Ga<sub>5</sub>As<sub>3</sub>Se<sub>3</sub> (Pmm2), (121) face
functional: r²SCAN+rVV10
specific surface energy: 0.8 J m⁻²

Cu<sub>2</sub>BaKTe<sub>4</sub> (I4mm), (101) face
functional: r²SCAN+rVV10
specific surface energy: 0.5 J m⁻²

Co<sub>2</sub>FeMn (Fm-3m), (100) face
functional: DFT-r2SCAN
specific surface energy: 2.6 J m⁻²

ordered Sb<sub>2</sub>Te<sub>1.5</sub>S<sub>1.5</sub> (R3m), (0001) face
functional: r²SCAN+D4
specific surface energy: 0.1 J m⁻²

potassium thioantimonate (K<sub>3</sub>SbS<sub>4</sub>) (I-43m), (110) face
functional: r²SCAN+rVV10
specific surface energy: 0.3 J m⁻²

V<sub>2</sub>Ti<sub>2</sub>AlN<sub>3</sub> (P6<sub>3</sub>/mmc), (10-12) face
functional: DFT-r2SCAN
specific surface energy: 2.0 J m⁻²

GaFeMgO<sub>4</sub> (Imma), (001) face
functional: DFT-r2SCAN
specific surface energy: 1.2 J m⁻²

Nb<sub>2</sub>TaB<sub>2</sub> (P4/mbm), (110) face
functional: DFT-r2SCAN
specific surface energy: 3.4 J m⁻²

ordered In<sub>1.5</sub>Al<sub>0.5</sub>O<sub>3</sub> (R-3), (12-32) face
functional: DFT-r2SCAN
specific surface energy: 1.5 J m⁻²

Ti4SiC2 (Cmcm), (001) surface
functional: DFT-r2SCAN
specific surface energy: 2.3 J m⁻²

RhFe<sub>4</sub>Si (P4/mmm), (001) face
functional: DFT-r2SCAN
specific surface energy: 2.2 J m⁻²

AlTiCu<sub>2</sub> (Fm-3m), (111) face
functional: DFT-r2SCAN
specific surface energy: 2.1 J m⁻²

V<sub>2</sub>Ti<sub>3</sub>Si<sub>3</sub> (P6<sub>3</sub>/mcm), (10-11) face
functional: DFT-r2SCAN
specific surface energy: 2.5 J m⁻²

Nb<sub>3</sub>GaNa<sub>6</sub>Si<sub>6</sub>O<sub>24</sub> (P1), (-111) face
functional: DFT-r2SCAN
specific surface energy: 0.9 J m⁻²

Ga<sub>3</sub>Zr<sub>3</sub>C (Fd-3m), (331) face
functional: DFT-r2SCAN
specific surface energy: 1.5 J m⁻²

W<sub>2</sub>Ho<sub>2</sub>C<sub>3</sub> (C2/m), (31-1) face
functional: DFT-r2SCAN
specific surface energy: 1.7 J m⁻²